Computed values

BiIrO4 [P2_1/c, no. 14] by r2SCAN, from the optical spectrum -> free-carrier plasma frequency ωp 1.10 eV
Sb4TaV4 [I4/m, no. 87] by r2SCAN+rVV10, from the optical spectrum -> free-carrier plasma frequency ωp 1.42 eV
YCo2B2 [I4/mmm] by r2SCAN+rVV10, from the optical spectrum -> free-carrier plasma frequency ωp 4.38 eV
Mn6Fe7 [R-3m] by r2SCAN, from the optical spectrum -> free-carrier plasma frequency ωp 2.00 eV
Al2CTi6 [Fm-3m, no. 225] by r2SCAN, from the optical spectrum -> free-carrier plasma frequency ωp 1.95 eV
CoFe14Ga [Cmmm, no. 65], wavelength: 633, thickness: 10 by r2SCAN, from the optical spectrum -> free-carrier plasma frequency ωp 4.96 eV
Ba4KO5 [Immm, no. 71] by r2SCAN+rVV10, from the optical spectrum -> free-carrier plasma frequency ωp 2.08 eV
GeAs3S6 [R3] by r2SCAN, from the optical spectrum -> free-carrier plasma frequency ωp 1.70 eV
Sb3Sc4Te [Cmmm, no. 65] by r2SCAN+rVV10, from the optical spectrum -> free-carrier plasma frequency ωp 3.47 eV
Sb3Te2 [R-3m, no. 166] by r2SCAN+rVV10, from the optical spectrum -> free-carrier plasma frequency ωp 5.07 eV
hexagonal Laves phase Fe2Sc [P6_3/mmc, no. 194] by r2SCAN, from the optical spectrum -> free-carrier plasma frequency ωp 2.87 eV
ScOsGe [P-62m] by r2SCAN, from the optical spectrum -> free-carrier plasma frequency ωp 2.64 eV
SeZr2 [Pnnm, no. 58] by r2SCAN+rVV10, from the optical spectrum -> free-carrier plasma frequency ωp 2.19 eV
Hg4In5Te [C2/m, no. 12] by r2SCAN+rVV10, from the optical spectrum -> free-carrier plasma frequency ωp 6.25 eV
L10 CrPt [P4/mmm, no. 123] by r2SCAN, from the optical spectrum -> free-carrier plasma frequency ωp 4.87 eV
L21 MnRh2Sn by r2SCAN, from the optical spectrum -> free-carrier plasma frequency ωp 4.86 eV
PSbTi2 [P6_3/mmc, no. 194] by r2SCAN, from the optical spectrum -> free-carrier plasma frequency ωp 2.32 eV
In3IrSc4 [P4/mmm, no. 123] by r2SCAN, from the optical spectrum -> free-carrier plasma frequency ωp 3.52 eV
Hf4N4Nb [I4/m, no. 87] by r2SCAN, from the optical spectrum -> free-carrier plasma frequency ωp 3.84 eV
Cu4MgNd [F-43m, no. 216] by r2SCAN, from the optical spectrum -> free-carrier plasma frequency ωp 4.39 eV
Ge2ThZn [I4/mmm, no. 139] by r2SCAN+rVV10, from the optical spectrum -> free-carrier plasma frequency ωp 2.79 eV
Sc2Si [Pnma, no. 62] by r2SCAN+rVV10, from the optical spectrum -> free-carrier plasma frequency ωp 1.79 eV
Co5Ni3 [Cmmm, no. 65] by r2SCAN, from the optical spectrum -> free-carrier plasma frequency ωp 6.82 eV
C3Mn7 [Pnma, no. 62] by r2SCAN, from the optical spectrum -> free-carrier plasma frequency ωp 1.48 eV
Ir2Mo [Immm, no. 71] by r2SCAN, from the optical spectrum -> free-carrier plasma frequency ωp 6.72 eV
Ba2GaIr [R3m, no. 160] by r2SCAN, from the optical spectrum -> free-carrier plasma frequency ωp 2.14 eV
Ge6Os7Sc4 [Im-3m, no. 229] by r2SCAN, from the optical spectrum -> free-carrier plasma frequency ωp 2.42 eV
Ho2Mg [Cmcm, no. 63] by r2SCAN+rVV10, from the optical spectrum -> free-carrier plasma frequency ωp 2.81 eV
Ag7Pt5 [P-3m1, no. 164] by r2SCAN+D4, from the optical spectrum -> free-carrier plasma frequency ωp 6.73 eV
C7Re2Sc5 [Cmmm, no. 65] by r2SCAN, from the optical spectrum -> free-carrier plasma frequency ωp 2.97 eV
TaNb3In2C2 [P3m1] by r2SCAN, from the optical spectrum -> free-carrier plasma frequency ωp 4.27 eV
Co2Fe7 [P-3m1, no. 164] by r2SCAN, from the optical spectrum -> free-carrier plasma frequency ωp 6.04 eV